DFT results

Calculations on gaseous C5F10O⁻ (doublet, anion of: perfluoro(3-methyl-2-butanone)) with ωB97X-D3(BJ) yield a shortest C-F bond length of 1.342 Å, a longest C-F bond length of 1.409 Å, a shortest C-C bond length of 1.495 Å, a longest C-C bond length of 1.560 Å and a C-O bond length of 1.286 Å.

With ωB97X-D3(BJ), we obtain for gaseous C6F12O⁺ (doublet, cation of: perfluoro(2-methyl-3-pentanone)) a shortest C-F bond length of 1.306 Å, a longest C-F bond length of 1.337 Å, a shortest C-C bond length of 1.579 Å, a longest C-C bond length of 1.729 Å and a C-O bond length of 1.164 Å.

Calculations on gaseous CF3CH=CHF (name: (E)-1,3,3,3-tetrafluoropropene) with ωB97X-D3(BJ) yield a shortest C-F bond length of 1.335 Å, a longest C-F bond length of 1.347 Å, a C-H bond length of 1.084 Å, a shortest C-C bond length of 1.319 Å and a longest C-C bond length of 1.493 Å.

With ωB97X-D3(BJ), we obtain for gaseous C2F5I⁺ (doublet, cation of: pentafluoroiodoethane) a shortest C-F bond length of 1.302 Å, a longest C-F bond length of 1.336 Å, a C-C distance of 1.565 Å and a C-I bond length of 2.295 Å.

With ωB97X-D3(BJ), we obtain for gaseous CH2FCHF (name: 1,2-difluoroethyl radical) a shortest C-F bond length of 1.338 Å, a longest C-F bond length of 1.409 Å, a C-C distance of 1.470 Å, a shortest C-H bond length of 1.084 Å and a longest C-H bond length of 1.093 Å.

With ωB97X-D3(BJ), we obtain for gaseous c-C4H2F6 (name: 1,1,2,2,3,3-hexafluorocyclobutane) a shortest C-F bond length of 1.334 Å, a longest C-F bond length of 1.349 Å, a shortest C-C bond length of 1.538 Å, a longest C-C bond length of 1.564 Å and a C-H bond length of 1.090 Å.

With ωB97X-D3(BJ), we obtain for gaseous C4F10⁺ (doublet, cation of: decafluorobutane) a shortest C-F bond length of 1.284 Å, a longest C-F bond length of 1.321 Å, a shortest C-C bond length of 1.591 Å and a longest C-C bond length of 2.081 Å.

With ωB97X-D3(BJ), we obtain for gaseous n-C3F7OCF=CF2 (name: perfluoro(propyl vinyl ether)) a shortest C-F bond length of 1.316 Å, a longest C-F bond length of 1.344 Å, a shortest C-C bond length of 1.331 Å, a longest C-C bond length of 1.561 Å, a shortest C-O bond length of 1.365 Å and a longest C-O bond length of 1.379 Å.

Calculations on gaseous CF3CHFCF3 (name: 1,1,1,2,3,3,3-heptafluoropropane) with ωB97X-D3(BJ) yield a shortest C-F bond length of 1.338 Å, a longest C-F bond length of 1.366 Å, a C-C bond length of 1.537 Å and a C-H bond length of 1.094 Å.

Calculations on gaseous CF3CHF (name: 1,2,2,2-tetrafluoroethyl radical) with ωB97X-D3(BJ) yield a shortest C-F bond length of 1.326 Å, a longest C-F bond length of 1.350 Å, a C-C distance of 1.492 Å and a C-H bond length of 1.083 Å.

With ωB97X-D3(BJ), we obtain for gaseous CF3CH2OCF2CHF2 (name: 1,1,2,2-tetrafluoroethyl 2,2,2-trifluoroethyl ether) a shortest C-F bond length of 1.347 Å, a longest C-F bond length of 1.362 Å, a shortest C-C bond length of 1.520 Å, a longest C-C bond length of 1.542 Å, a C-H bond length of 1.100 Å and a shortest C-O bond length of 1.357 Å.

With ωB97X-D3(BJ), we obtain for gaseous C3F3⁻ (singlet, anion of: trifluoropropargyl radical) a shortest C-F bond length of 1.367 Å, a longest C-F bond length of 1.421 Å, a shortest C-C bond length of 1.287 Å and a longest C-C bond length of 1.328 Å.

With ωB97X-D3(BJ), we obtain for gaseous 2-C5F8 (name: octafluoro-2-pentyne) a shortest C-F bond length of 1.340 Å, a longest C-F bond length of 1.353 Å, a shortest C-C bond length of 1.203 Å and a longest C-C bond length of 1.559 Å.

With ωB97X-D3(BJ), we obtain for gaseous CH2FCF2⁺ (singlet, cation of: 1,1,2-trifluoroethyl radical) a shortest C-F bond length of 1.241 Å, a longest C-F bond length of 1.341 Å, a C-C distance of 1.487 Å and a C-H bond length of 1.104 Å.

With ωB97X-D3(BJ), we obtain for gaseous CHF2CF2CHF2 (name: 1,1,2,2,3,3-hexafluoropropane) a shortest C-F bond length of 1.347 Å, a longest C-F bond length of 1.359 Å, a C-H bond length of 1.093 Å and a C-C bond length of 1.538 Å.

With ωB97X-D3(BJ), we obtain for gaseous C2HF3 (name: trifluoroethylene) a shortest C-F bond length of 1.320 Å, a longest C-F bond length of 1.341 Å, a C-H bond length of 1.080 Å and a C-C distance of 1.320 Å.